Simulation summary

OFR2 predicts that Pd8AuSn6 [R-3] has a near-Fermi-level density of states (DOS, window half-width ≈ 0.4 eV) of 0.396 states/eV per atom. optB88-vdW predicts that a gallium substitutional on platinum in PtTe2 [C2/m, No. 12] (1 in 12) (remark: doubtful: it includes the strain energy of another functional's geometry) has a ΔE_sub of 0.04 eV.